Relaxed structures from a DFT study of SiH3SiH2SiH2 adsorbed on Ni-terminated δ-Ni2Si(100) (axes b < a < c) precovered with 22.9 Ni per nm²

They can include metastable forms and reference structures, such as a clean host or a free molecule. Learned potentials proposed many of the starting structures, and made any amorphous part.

A slab (H7Ni72Si27, net moment 8.4 μB), relaxed in rev-vdW-DF2 with the first 32 atoms held:
106
Lattice="10.2355 0 0 -0.551 10.2207 0 0 0 27.5" pbc="T T F"
Ni 0.311 1.679 6
Ni 7.85 4.234 6
Ni 5.154 6.789 6
Ni 2.457 9.344 6
Ni 4.737 0.949 6.646
Ni 2.041 3.504 6.646
Ni 9.58 6.059 6.646
Ni 6.883 8.614 6.646
Si 9.008 0.055 6.872
Si 6.311 2.61 6.872
Si 3.615 5.165 6.872
Si 0.918 7.72 6.872
Si 2.542 1.332 7.232
Si -0.155 3.887 7.232
Si 7.384 6.443 7.232
Si 4.687 8.998 7.232
Ni 8.507 2.226 7.459
Ni 5.81 4.782 7.459
Ni 3.114 7.337 7.459
Ni 0.417 9.892 7.459
Ni 6.777 0.401 8.104
Ni 4.081 2.956 8.104
Ni 1.384 5.511 8.104
Ni 8.923 8.067 8.104
Ni 0.762 2.154 8.508
Ni 8.3 4.709 8.508
Ni 5.604 7.264 8.508
Ni 2.907 9.819 8.508
Ni 9.268 0.329 9.154
Ni 6.571 2.884 9.154
Ni 3.874 5.439 9.154
Ni 1.178 7.994 9.154
Si 2.287 3.751 9.335
Si 4.972 1.21 9.373
Si 9.819 6.325 9.379
Si 7.134 8.869 9.38
Si 8.762 2.502 9.727
Si 3.374 7.604 9.723
Si 6.072 5.063 9.756
Si 0.678 10.162 9.762
Ni 0.102 4.161 10.004
Ni 4.942 9.269 10.011
Ni 2.773 1.57 10.057
Ni 7.625 6.701 10.062
Ni 4.514 3.427 10.512
Ni 7.238 0.86 10.553
Ni 1.829 5.994 10.565
Ni 9.37 8.533 10.552
Ni 0.3 1.747 10.959
Ni 7.916 4.256 10.969
Ni 5.148 6.85 10.982
Ni 2.529 9.319 10.978
Ni 4.675 0.945 11.649
Ni 2.045 3.463 11.594
Ni 9.574 6.059 11.663
Ni 6.876 8.601 11.666
Si 6.311 2.611 11.818
Si 9.018 0.067 11.912
Si 3.61 5.161 11.884
Si 0.932 7.732 11.927
Ni 0.509 9.991 12.223
Ni 5.886 4.858 12.261
Ni 8.509 2.253 12.357
Si -0.092 3.924 12.41
Ni 3.133 7.342 12.422
Si 4.705 9.04 12.408
Si 7.476 6.54 12.54
Si 2.647 1.46 12.73
Ni 4.273 3.125 12.931
Ni 6.818 0.487 12.963
Ni 1.472 5.586 13.009
Ni 9.073 8.237 12.979
Ni 0.513 1.909 13.48
Ni 8.117 4.498 13.489
Ni 5.404 7.06 13.506
Ni 2.671 9.597 13.529
Ni 6.479 2.768 14.073
Ni 2.211 3.557 14.066
Ni 3.776 5.33 14.132
Ni 9.108 0.246 14.179
Ni 4.765 1.125 14.228
Ni 1.103 7.824 14.185
Ni 9.681 6.208 14.257
Ni 7.008 8.754 14.296
Ni 0.018 4.027 14.715
Ni 5.985 4.939 14.729
Ni 4.803 9.181 14.711
Ni 0.528 10.011 14.689
Ni 8.648 2.422 14.825
Ni 7.509 6.593 14.843
Ni 3.292 7.488 14.876
Ni 2.613 1.42 15.168
Ni 6.966 0.716 15.277
Ni 9.177 8.338 15.306
Ni 4.457 3.231 15.36
Ni 1.644 5.705 15.429
Si 2.428 3.491 16.271
H 1.968 1.951 16.62
H 4.038 3.531 16.849
H 1.363 6.511 16.761
Si 1.631 5.163 17.686
H 0.316 4.908 18.345
H 4.554 6.126 18.285
Si 3.33 5.92 19.114
H 2.932 7.212 19.751
H 3.604 4.915 20.184

A slab (H7Ni72Si27, net moment 8.4 μB), relaxed in rev-vdW-DF2 with the first 32 atoms held:
106
Lattice="10.2355 0 0 -0.551 10.2207 0 0 0 27.5" pbc="T T F"
Ni 0.311 1.679 6
Ni 7.85 4.234 6
Ni 5.154 6.789 6
Ni 2.457 9.344 6
Ni 4.737 0.949 6.646
Ni 2.041 3.504 6.646
Ni 9.58 6.059 6.646
Ni 6.883 8.614 6.646
Si 9.008 0.055 6.872
Si 6.311 2.61 6.872
Si 3.615 5.165 6.872
Si 0.918 7.72 6.872
Si 2.542 1.332 7.232
Si -0.155 3.887 7.232
Si 7.384 6.443 7.232
Si 4.687 8.998 7.232
Ni 8.507 2.226 7.459
Ni 5.81 4.782 7.459
Ni 3.114 7.337 7.459
Ni 0.417 9.892 7.459
Ni 6.777 0.401 8.104
Ni 4.081 2.956 8.104
Ni 1.384 5.511 8.104
Ni 8.923 8.067 8.104
Ni 0.762 2.154 8.508
Ni 8.3 4.709 8.508
Ni 5.604 7.264 8.508
Ni 2.907 9.819 8.508
Ni 9.268 0.329 9.154
Ni 6.571 2.884 9.154
Ni 3.874 5.439 9.154
Ni 1.178 7.994 9.154
Si 2.287 3.751 9.334
Si 4.972 1.21 9.373
Si 9.819 6.325 9.379
Si 7.134 8.869 9.38
Si 8.761 2.502 9.727
Si 3.374 7.604 9.723
Si 6.072 5.062 9.756
Si 0.678 10.162 9.762
Ni 0.102 4.161 10.004
Ni 4.943 9.269 10.011
Ni 2.773 1.57 10.057
Ni 7.625 6.701 10.062
Ni 4.514 3.427 10.512
Ni 7.238 0.86 10.553
Ni 1.829 5.994 10.565
Ni 9.369 8.533 10.552
Ni 0.3 1.747 10.959
Ni 7.916 4.256 10.969
Ni 5.147 6.85 10.982
Ni 2.529 9.319 10.978
Ni 4.675 0.945 11.649
Ni 2.045 3.464 11.592
Ni 9.574 6.059 11.664
Ni 6.876 8.6 11.667
Si 6.311 2.611 11.819
Si 9.018 0.067 11.912
Si 3.61 5.161 11.884
Si 0.932 7.732 11.926
Ni 0.509 9.99 12.222
Ni 5.886 4.858 12.261
Ni 8.509 2.253 12.357
Si -0.092 3.923 12.411
Ni 3.133 7.342 12.423
Si 4.704 9.04 12.408
Si 7.475 6.54 12.539
Si 2.647 1.46 12.727
Ni 4.273 3.124 12.931
Ni 6.818 0.487 12.963
Ni 1.472 5.585 13.01
Ni 9.073 8.236 12.979
Ni 0.512 1.908 13.48
Ni 8.116 4.497 13.489
Ni 5.404 7.06 13.507
Ni 2.671 9.598 13.529
Ni 6.479 2.768 14.075
Ni 2.211 3.556 14.064
Ni 3.776 5.33 14.132
Ni 9.107 0.246 14.179
Ni 4.765 1.126 14.228
Ni 1.102 7.823 14.184
Ni 9.681 6.207 14.258
Ni 7.008 8.753 14.297
Ni 0.018 4.026 14.716
Ni 5.984 4.939 14.73
Ni 4.803 9.181 14.711
Ni 0.527 10.01 14.688
Ni 8.647 2.422 14.826
Ni 7.509 6.592 14.843
Ni 3.292 7.489 14.877
Ni 2.612 1.418 15.166
Ni 6.965 0.716 15.277
Ni 9.176 8.337 15.306
Ni 4.454 3.231 15.361
Ni 1.645 5.704 15.429
Si 2.422 3.488 16.267
H 1.966 1.947 16.618
H 4.03 3.529 16.85
H 1.385 6.509 16.767
Si 1.608 5.15 17.685
H 0.277 4.897 18.316
H 4.522 6.09 18.354
Si 3.283 5.874 19.157
H 2.883 7.154 19.814
H 3.534 4.844 20.208

A slab (Ni72Si24, net moment 10.7 μB), relaxed in rev-vdW-DF2 with the first 32 atoms held:
96
Lattice="10.2355 0 0 -0.551 10.2207 0 0 0 27.5" pbc="T T F"
Ni 0.311 1.679 6
Ni 7.85 4.234 6
Ni 5.154 6.789 6
Ni 2.457 9.344 6
Ni 4.737 0.949 6.646
Ni 2.041 3.504 6.646
Ni 9.58 6.059 6.646
Ni 6.883 8.614 6.646
Si 9.008 0.055 6.872
Si 6.311 2.61 6.872
Si 3.615 5.165 6.872
Si 0.918 7.72 6.872
Si 2.542 1.332 7.232
Si -0.155 3.887 7.232
Si 7.384 6.443 7.232
Si 4.687 8.998 7.232
Ni 8.507 2.226 7.459
Ni 5.81 4.782 7.459
Ni 3.114 7.337 7.459
Ni 0.417 9.892 7.459
Ni 6.777 0.401 8.104
Ni 4.081 2.956 8.104
Ni 1.384 5.511 8.104
Ni 8.923 8.067 8.104
Ni 0.762 2.154 8.508
Ni 8.3 4.709 8.508
Ni 5.604 7.264 8.508
Ni 2.907 9.819 8.508
Ni 9.268 0.329 9.154
Ni 6.571 2.884 9.154
Ni 3.874 5.439 9.154
Ni 1.178 7.994 9.154
Si 4.981 1.206 9.36
Si 2.284 3.761 9.36
Si 9.823 6.316 9.36
Si 7.126 8.872 9.36
Si 8.765 2.498 9.743
Si 6.068 5.054 9.743
Si 3.372 7.609 9.743
Si 0.675 10.164 9.743
Ni 2.789 1.593 10.02
Ni 0.092 4.147 10.021
Ni 7.631 6.703 10.021
Ni 4.934 9.258 10.021
Ni 7.221 0.869 10.547
Ni 4.525 3.425 10.547
Ni 1.828 5.979 10.547
Ni 9.367 8.535 10.547
Ni 0.341 1.709 10.979
Ni 7.878 4.265 10.979
Ni 5.183 6.819 10.98
Ni 2.486 9.375 10.979
Ni 4.726 0.938 11.642
Ni 2.031 3.492 11.642
Ni 9.569 6.048 11.642
Ni 6.873 8.603 11.642
Si 9.01 0.057 11.867
Si 6.314 2.612 11.867
Si 3.617 5.167 11.867
Si 0.92 7.723 11.866
Ni 8.539 2.261 12.334
Ni 5.842 4.815 12.336
Ni 3.146 7.371 12.335
Ni 0.449 9.925 12.335
Si 2.594 1.388 12.442
Si -0.101 3.944 12.442
Si 7.437 6.498 12.442
Si 4.741 9.054 12.442
Ni 6.877 0.506 12.961
Ni 4.18 3.06 12.961
Ni 1.484 5.617 12.96
Ni 9.022 8.171 12.96
Ni 0.587 1.97 13.493
Ni 8.126 4.525 13.493
Ni 5.429 7.08 13.493
Ni 2.733 9.635 13.492
Ni 9.198 0.253 14.12
Ni 6.5 2.809 14.121
Ni 3.804 5.364 14.121
Ni 1.107 7.92 14.12
Ni 4.903 1.123 14.285
Ni 2.206 3.678 14.284
Ni 9.745 6.233 14.285
Ni 7.048 8.788 14.286
Ni 2.712 1.512 14.752
Ni 8.696 2.426 14.794
Ni 0.015 4.066 14.752
Ni 6 4.982 14.796
Ni 7.555 6.622 14.752
Ni 3.303 7.537 14.794
Ni 4.858 9.177 14.752
Ni 0.607 10.092 14.795
Ni 7.078 0.717 15.281
Ni 4.38 3.272 15.282
Ni 1.684 5.828 15.281
Ni 9.223 8.383 15.281
